Calculated properties

Hf on C's site in C (Fd-3m) (charge +1, spin 1/2, about Cs symmetry) was studied in HSE06, where its total net spin on carbon atoms equals 0.87 electrons and its total net spin on hafnium atoms equals 0.13 electrons.